## Rh vacancy on Rh-terminated Pnma Rh2Si(100), most stable termination, unreconstructed
RPBE results
remark: the same calculation in r2SCAN missed its lab check on pure metals' adatoms; a lower path may exist; a lower form of the defect may exist
migration barrier across [010]: 2.03 eV
sum of formation and migration energies for diffusion across [010], stoichiometric composition at 300 °C: 2.34 eV

## an O vacancy with added N near the interface of amorphous SiO2 on amorphous InGaZnO4 (model 2), 0.5 Å into the amorphous InGaZnO4 from interface 2
HSE06 results
remark: one site in one model; this method missed its lab check
one third of the trace of the 14N hyperfine tensor A, atom with the most spin, charge state +3: 29.6 MHz

## BPSG with an atomic ratio B:P:Si = 3:2:14 (modeled as Si28B6P4O75), one HCl molecule, transition-state structure in one cell's limiting constriction, whose centre lies 1.49 Å from the nearest atom of the undistorted network, shortest contact 1.97 Å from guest H to host O
r2SCAN+rVV10 results
remark: the glass is a bond-switching model; for the intact gas, which may also react with the glass; the gas reacts beyond the saddle
largest harmonic wavenumber of the guest species with the host immobilized: 2690 cm^-1
2nd highest harmonic eigenfrequency of the guest with the glass immobilised: 550 cm^-1
3rd highest guest harmonic frequency in the frozen-host approximation: 290 cm^-1
4th highest harmonic frequency of the guest (host atoms fixed): 260 cm^-1
5th highest harmonic frequency of the guest (host atoms fixed): 140 cm^-1

## IrAl [Pm-3m], Co on Al's site at the antiphase boundary on (110), with a shift of 1/2[1-11], after sliding sideways from the ideal structure
r2SCAN results
remark: an electronic state is unsure; a structure wasn't relaxed in its final electronic state
magnetic moment of the cobalt atom on the lattice site closest to the fault: 2.11 μ_B
local magnetic moment on Co in the bulk-like region away from the fault: 2.04 μ_B

## a-In2O3, In atom (bonded to 5 O; 2.59 Å from the defect) at interstitial H (charge +1; as a hydroxyl; nearest metals In at 2.6 Å, In at 2.6 Å, In at 2.6 Å, In at 3.1 Å and In at 3.5 Å)
HSE06 on r2SCAN geometries results
remark: such values missed their lab check, which had only other elements; a learned potential made the glass
¹¹⁵In quadrupolar coupling constant C_Q: 185 MHz

## α-cristobalite SiO2 (101) with silanol number αOH = 4.9 nm⁻² (single silanols), Si atom (in C2H6Si; bonded to 2 C, and to O of the surface) of the adsorbed product of the step O-SiMe2(NMe2)* + H → O-SiMe2* + HNMe2 (earlier: SiMe2(NMe2)2 binds at O-H and loses NMe2 as HNMe2), coverage = 0.61/nm2
HSE06 ΔSCF on r2SCAN+rVV10 geometries results
remark: its lab check passed, but had no case like this; the product may have lower forms
EB(Si 2p3/2) (adsorbate-free surface E_vac = 0, calibrated to one experimental line): 107.03 eV
Si 2p3/2 CLS relative to the substrate component: -1.66 eV

## detachment of C2H5 from surface-bound Mo(C2H5), with both C2H5 and Mo staying adsorbed, on Mo(110)
harmonic transition-state theory on optB88-vdW//rev-vdW-DF2 results
remark: the same calculation in rev-vdW-DF2 missed its lab check on barriers
lg(k_fwd/s⁻¹) at 200 °C: 11.4
lg(k_fwd/s⁻¹) at 300 °C: 11.6
lg(k_fwd/s⁻¹) at 400 °C: 11.7
log₁₀(k_−1/s⁻¹), reverse step, per site with θ = 1 for each reacting adsorbate, T = 300 °C: 9.1

## amorphous Ga-Zn oxide (Ga:Zn = 1:2), Zn atom (bonded to 4 O; 3.25 Å from the defect) at interstitial H (charge -1; as H on metal; nearest metals Zn at 1.7 Å, Zn at 1.7 Å, Zn at 2.8 Å, Ga at 2.8 Å and Zn at 3.1 Å)
LAK on r2SCAN geometries results
remark: such values missed their lab check; a learned potential made the glass; usually not the lowest form at this charge
QCC C_Q for Zn-67: 26.3 MHz

## CoSi2 [Fm-3m], freestanding (111) thin film (t = 1.23 nm), conduction along [1-21] at 300 K, slab of 12 atomic layers cleaved to leave Si 0.77 Å above the underlying Co plane on each face, ordered array of 8.2 H adatoms per nm² on the upper face
RPBE on rescaled r2SCAN geometries results
remark: not checked against measurements
ballistic conductance per width G/W at -0.2 eV relative to the Fermi level: 10.9 G₀/nm
ballistic conductance per width G/W at -0.1 eV relative to the Fermi level: 11.6 G₀/nm
ballistic conductance per width G/W at +0.1 eV relative to the Fermi level: 10.3 G₀/nm
ballistic conductance per width G/W at +0.2 eV relative to the Fermi level: 9.89 G₀/nm

## zirconium trialuminide [No. 139], chlorine dopant on an aluminum site, Al 4c site, D0_23 structure
PBEsol + defect scattering theory results
remark: not checked against measurements
average residual resistivity per at.% over crystal directions, dilute limit: 32.1 μΩ cm per at.%

## TiN(111) with a full monolayer of O at the next-layer N lattice sites and 1/3 ML H bonded to O, tricarbonyl(1,3-cyclohexadiene)ruthenium adsorbed, 0.93 nm² periodic slab model
r2SCAN+rVV10 results
remark: not checked against measurements
adsorption energy of the intact molecule, negative when bound: -0.90 eV

## Ru monomer at an A step (square microfacet) on Ru(0001), with Ag at every third edge site
transition-state theory on RPBE with PBEsol's prefactor results
remark: the same calculation in r2SCAN+rVV10 missed its lab check on barriers; the adatom is metastable, as it's lower once it enters or rearranges the surface; the added element's arrangement is assumed
Γ_hop per path on the terrace at 25 °C: 0.00084 s⁻¹
Γ_hop per path on the terrace at 100 °C: 1.1 s⁻¹
Γ_hop per path on the terrace at 250 °C: 4300 s⁻¹
Γ_hop per path on the terrace at 400 °C: 410000 s⁻¹

## Ta substitutional at the Mo site of freestanding single-layer 2H-MoTe2
HSE06 results
remark: such sites, shapes and spins missed their lab check
total magnetic moment (spin only) in charge state -1: 0.0 μ_B
nearest-neighbour Ta–Te distance in charge state -1: 2.75 Å
Bader charge of the Ta atom in charge state -1: 1.31 e

## single K atom adsorbed on Cu(100)
transition-state theory on RPBE with r2SCAN+rVV10's prefactor results
remark: the same calculation in r2SCAN+rVV10 missed its lab check on barriers; the saddle is unconfirmed; only a scale, as the barrier is under 3 kT
single-path hopping rate in the most favorable direction at 25 °C: 3e+11 s⁻¹
single-path hopping rate in the most favorable direction at 100 °C: 3.8e+11 s⁻¹
single-path hopping rate in the most favorable direction at 250 °C: 5.1e+11 s⁻¹
single-path hopping rate in the most favorable direction at 400 °C: 6e+11 s⁻¹

## a-InGaZnO4, H on metal at an O vacancy holding one H (charge +1)
HSE06 on r2SCAN geometries results
remark: such values missed their lab check, which had only other elements; a learned potential made the glass; some sites aren't minima in HSE06; some sites include a lasting rearrangement of the glass
size of the quadrupole coupling C_Q of ²H (mean over the 8 sites where it's bonded to 2 In): 0.053 MHz
size of the quadrupole coupling C_Q of ²H (mean over the 7 sites where it's bonded to 1 In and 1 Ga): 0.058 MHz
size of the quadrupole coupling C_Q of ²H (mean over the 3 sites where it's bonded to 1 In, 1 Ga and 1 Zn): 0.062 MHz
size of the quadrupole coupling C_Q of ²H (mean over the 9 sites where it's bonded to 1 In and 1 Zn): 0.055 MHz
size of the quadrupole coupling C_Q of ²H (mean over the 3 sites where it's bonded to 1 In and 2 Zn): 0.036 MHz
size of the quadrupole coupling C_Q of ²H (mean over the 3 sites where it's bonded to 2 Zn): 0.063 MHz

## NH2/NH-terminated β-Si3N4(0001) (6.0 NH2 nm⁻², 6.0 NH nm⁻²), reaction N-H* + Hf(NEtMe)4 → N-Hf(NEtMe)3* + HNEtMe (first ligand exchange), 1.50 nm² simulation cell
r2SCAN+rVV10 results
formed Hf-N bond length in the final state (FS): 2.06 Å